First-principles data

formula  symmetry  system  method  result
CuAsSe2  Pnma  sheet, 2 layers  r2SCAN+D3(BJ)  cleavage energy 0.65 J/m2
Sc4PdGa3  P4/mmm  neutral Sc vacancy (14-fold site), 32-atom cell  TM  density of states within about 0.4 eV of the Fermi energy 0.566 states/eV per atom